Calculated properties

MgSnO3 (R32, no. 155) was studied in r2SCAN, where its V/N equals 11.2 A^3/atom.
Within PET-OMat-S (machine-learned potential), HgBa2CoO4 (P4/mmm, no. 123) (uniaxial [100] strain of +0.75%) is found to have a V/N of 19.3 A^3/atom.